Task: estimate the PBE result for monoclinic ordered Ta0.6Nb0.4C (No. 12).
Answer: density of states within about 0.2 eV of the Fermi level 0.340 states/eV per atom